N_O near the a-Al2O3/a-InGa3Zn2O8 interface, 6.3 Å from interface 1 in a-InGa3Zn2O8, coordinated by 1 Ga, 2 In and 1 Zn; r2SCAN (remark: one site in one model; includes a wider rearrangement of the stack; not converged with the cell's size; its depth differs with its charge; the same calculation in HSE06 missed its lab check); defect effective U parameter centered on charge state +1 -0.08 eV
cubic yttrium oxide, defect pair of a F dopant on an O site and a Zr dopant on an Y site (F_O–Zr_Y), charge +1, spin 1/2, on the Y site with 6 O at a mean 2.28 Å, about C1 symmetry, nucleus: O with 4 Y at 2.24 to 2.31 Å, 4.19 Å from the atom with the most spin; HSE06; ¹⁷O HFC principal value Aii (lowest in magnitude) -5.96 MHz; ¹⁷O principal hyperfine coupling constant (middle by magnitude) -6.08 MHz; principal component of A(¹⁷O) with the largest absolute value -14.5 MHz; core-polarization contribution to the ¹⁷O isotropic hyperfine coupling constant 1.95 MHz
reaction Mo(CH2CHCH2)Cp(CO)2* → Mo(CH2CHCH2)(CO)2* + (Cp)* on Mo(321) precovered with 6.6 CO per nm², slab cell with a surface area of 1.67 nm²; r²SCAN+rVV10//rev-vdW-DF2 (remark: the same calculation in rev-vdW-DF2 missed its lab check on clean surfaces' barriers; an adsorbate's ring lies on the surface, and has nearly left its metal; the barrier may be far too high, as the path may not begin at the reactant's lowest pose; the path may rise further; only an estimate, as no saddle converged); activation barrier relative to the adsorbed reactant 2.83 eV
AlN(0001) (0.75 ML OH and 0.25 ML H2O filling the Al top sites) + 2.0 HCl adsorbed per nm², 1.00 nm² slab cell; rev-vdW-DF2//r²SCAN+rVV10 (remark: a rebuilt layer, which a real surface needn't reach; the polar slab has an unscreened field; the starting surface has a lower form); modification-induced vacuum level shift, measured against the potential deep inside the slab 1.23 eV